Within HSE03, W2S3Se (space group Pc) is found to have a calculated band gap of 1.48 eV. Mn8Si (space group I4/mmm) was studied in optB88-vdW, where its calculated band gap equals 0.00 eV. Within BEEF-vdW, the (100) facet of Hf5N4 (space group I4/m) (14.2 Å film) is found to have a calculated band gap of 0.00 eV. The (10-10) surface of Sc3Ru3Ge2Si (space group P-62m) (17.9 Å film) was studied in HSE, where its calculated band gap equals 0.00 eV.